formula; system; theory; remark; result
IrCl(CO)3(ad) → Ir(CO)3(ad) + Cl(ad) on Al/Ir-terminated IrAl(110) precovered with C2H5 at 3.9 × 10¹⁴ cm⁻²; lateral cell area: 1.02 nm²; r²SCAN+rVV10//rev-vdW-DF2; "the same calculation in rev-vdW-DF2 missed its lab check on clean surfaces' barriers; the saddle has no imaginary mode on a rigid slab; any barrier to entering the layer is left out"; energy of the transition state relative to the gas-phase reactant -3.13 eV
AlI3(ad) → AlI2(ad) + I(ad) on Al/Ni-terminated NiAl(110) precovered with PF3 at 3.2 × 10¹⁴ cm⁻²; lateral cell area: 0.94 nm²; RPBE//rev-vdW-DF2; "the saddle has no imaginary mode on a rigid slab; the layer rearranges into a higher form than its reference, and a lower one may exist; any barrier to entering the layer is left out; an earlier saddle may be higher"; energy of the transition state relative to the gas-phase reactant 0.91 eV
MoO2I2* → MoOI2* + O* on Mo(321) precovered with 7.2 CO/nm²; lateral cell area: 1.11 nm²; optB88-vdW//rev-vdW-DF2; "the same calculation in rev-vdW-DF2 missed its lab check on clean surfaces' barriers; the saddle has no imaginary mode on a rigid slab; the surface itself rearranges; the layer rearranges into a higher form than its reference, and a lower one may exist"; "energy of the transition state relative to the gas-phase reactant -4.36 eV; energy of the transition state less that on the clean surface, both relative to the gas 2.38 eV"
reaction Rh(EtCp)(cod)* → Rh(EtCp)* + cod* on Rh(111) precovered with 7.6 O per nm²; 1.57 nm² cell, cod: 1,5-cyclooctadiene; optB88-vdW//rev-vdW-DF2; "the same calculation in rev-vdW-DF2 missed its lab check on clean surfaces' barriers; the layer has a lower arrangement that the search missed; the search may have missed a lower arrangement of the layer; the path may rise further; only an estimate, as no saddle converged"; energy of the transition state relative to the gas-phase reactant -0.35 eV
reaction Ni(CH2CHCH2)(Cp)* → Ni(CH2CHCH)(Cp)* + H* on Ni-terminated δ-Ni2Si(100) (axes b < a < c) precovered with 3.8 Cl per nm²; lateral cell area: 1.05 nm²; RPBE//rev-vdW-DF2; "the barrier may be too high, as the path starts above the reactants' lowest state; the layer rearranges into a higher form than its reference, and a lower one may exist"; energy of the transition state relative to the gas-phase reactant 0.50 eV
the reaction SiCl2F2* → SiClF2* + Cl* on Ni/Si-terminated NiSi(010) (axes b < a < c); -; RPBE//rev-vdW-DF2; -; energy of the transition state relative to the gas-phase reactant 0.92 eV
dissociation of adsorbed CH3CH2OH into CH3CHOH* and H* on Ru(0001) bearing 1.3 2,4-dimethylpentadienyl per nm²; 1.59 nm² cell, dmpd: 2,4-dimethylpentadienyl; r²SCAN+rVV10//rev-vdW-DF2; "the same calculation in rev-vdW-DF2 missed its lab check on clean surfaces' barriers; any barrier to entering the layer is left out"; energy of the transition state relative to the gas-phase reactant -0.17 eV
H2O2* → OOH* + H* step on an Ir(111) slab with 2.5 Me-amd per nm² already adsorbed; 1.61 nm² cell, Me-amd: N,N'-dimethylacetamidinate; optB88-vdW//rev-vdW-DF2; "the same calculation in rev-vdW-DF2 missed its lab check on clean surfaces' barriers; any barrier to entering the layer is left out"; energy of the transition state relative to the gas-phase reactant -0.47 eV
the reaction SiCl4* → SiCl3* + Cl* on Si-terminated NiSi2(111) precovered with 5.2 CH2CHCH2 per nm²; 1.15 nm² cell; rev-vdW-DF2; "this method missed its lab check on clean surfaces' barriers; the layer has a lower arrangement that the search missed; the surface itself rearranges; the search may have missed a lower arrangement of the layer; the barrier may be too low, as DFT didn't follow the whole path"; energy of the transition state relative to the gas-phase reactant 1.73 eV
reaction Co(Me-amd)2* → Co(Me-amd)* + Me-amd* on Si-terminated CoSi2(111) precovered with 8.1 H per nm²; 1.49 nm² cell, Me-amd: N,N'-dimethylacetamidinate; r²SCAN+rVV10//rev-vdW-DF2; "the same calculation in rev-vdW-DF2 missed its lab check on clean surfaces' barriers; the layer has a lower arrangement that the search missed; the saddle has no imaginary mode on a rigid slab; may be bound too weakly, as this method favours another spin"; energy of the transition state relative to the gas-phase reactant -3.70 eV
the reaction SiH3N(CH3)2* → N(CH3)2* + SiH3* on Si-terminated PtSi(011) (axes b < a < c) precovered with 3.8 CH3 per nm²; 1.58 nm² cell; RPBE//rev-vdW-DF2; any barrier to entering the layer is left out; energy of the transition state relative to the gas-phase reactant 0.78 eV
the reaction SiH2I2* → SiHI2* + H* on Si-terminated TaSi2(10-12) precovered with 6.5 I per nm²; 1.53 nm² cell; optB88-vdW//rev-vdW-DF2; "the same calculation in rev-vdW-DF2 missed its lab check on clean surfaces' barriers; the barrier may be far too high, as the path may not begin at the reactant's lowest pose; the surface itself rearranges; the search may have missed a lower arrangement of the layer; a lower path, on which other bonds change too, may exist; any barrier to entering the layer is left out"; energy of the transition state relative to the gas-phase reactant 1.74 eV
surface reaction Si3H8* → SiH3SiHSiH3* + H* on silicon-terminated Mo3Si(110) precovered with 3.0 CO/nm²; lateral cell area: 1.35 nm²; RPBE//rev-vdW-DF2; -; "energy of the transition state relative to the gas-phase reactant -0.32 eV; energy of the transition state less that on the clean surface, both relative to the gas 0.10 eV"
reaction Sc(MeCp)3* → Sc(MeCp)2* + (MeCp)* on Al/Sc-terminated Al3Sc(111) precovered with 15.3 Al per nm²; lateral cell area: 2.03 nm²; RPBE//rev-vdW-DF2; "the barrier may be too high, as the path starts above the reactants' lowest state; only an estimate, as no saddle converged"; energy of the transition state relative to the gas-phase reactant 1.53 eV
Al(CH3)2Cl(a) → Al(CH3)Cl(a) + CH3(a) on Al-terminated RuAl(100) with 1.9 adsorbed PF3 per nm²; lateral cell area: 1.07 nm²; rev-vdW-DF2; "this method missed its lab check on clean surfaces' barriers; the surface itself rearranges"; "energy of the transition state relative to the gas-phase reactant -1.23 eV; energy of the transition state less that on the clean surface, both relative to the gas -0.33 eV"